DFT results

low-density a-InGaZnO4 model with ρ = 5.53 g·cm⁻³, O atom (neighbours Ga at 1.83 Å (which has 4 O), Ga at 1.87 Å (3 O), Zn at 1.90 Å (4 O); 3.48 Å from the defect) at an O vacancy (charge 0; the missing O was bonded to 3 In and 1 Ga; nearest metals In at 1.5 Å, Ga at 1.8 Å, In at 2.6 Å, In at 2.7 Å and Ga at 3.2 Å), 1 eV broadening, energy scale calibrated to ZnO's measured peak
functional: LAK with a full core hole on r2SCAN geometries
remark: such values missed their lab check; a learned potential made the glass; includes a lasting rearrangement of the glass
E_onset (O K-edge, σ = 0.25 Mb): 532.36 eV
centroid energy of the O K-edge absorption spectrum between 528 and 548 eV: 538.98 eV
E_peak (O K-edge XAS, peak 1 of 3): 536.0 eV
absorption peak position E_peak at the O K edge (peak 2 of 3): 537.5 eV
O K-edge photoabsorption peak location (no. 3 of 3): 544.0 eV